{"compound": "NdSe2", "space_group": "P4/nmm", "method": "HSE06", "remark": "4f levels left out", "theoretical VBM–CBM gap [eV]": 0.00}
{"compound": "orthorhombic AgN3O4", "space_group": "Pbca", "method": "r2SCAN", "theoretical VBM–CBM gap [eV]": 2.12}
{"compound": "monoclinic Cs3PmHo2S6", "space_group": "C2/m", "method": "r²SCAN+rVV10", "remark": "4f levels left out", "theoretical VBM–CBM gap [eV]": 2.40}
{"compound": "FePSe", "space_group": "P21/c", "method": "HSE06", "theoretical VBM–CBM gap [eV]": 2.08}
{"compound": "monoclinic Ba2GeSi3O10", "space_group": "P21", "method": "HSE06", "theoretical VBM–CBM gap [eV]": 6.10}
{"compound": "monoclinic K2CrH2F8", "space_group": "P21/c", "method": "HSE06", "theoretical VBM–CBM gap [eV]": 3.49}
{"compound": "trigonal Cm2SiAt2", "space_group": "P-3m1", "method": "HSE06", "theoretical VBM–CBM gap [eV]": 0.00}
{"compound": "orthorhombic Fe5Ge3O12", "space_group": "Fdd2", "method": "HSE06", "theoretical VBM–CBM gap [eV]": 1.59}